Calculated properties

Crystal; Space group; Method; E_form [eV atom⁻¹]
Pb2Hf2N; P-3m1, #164; r²SCAN; -0.8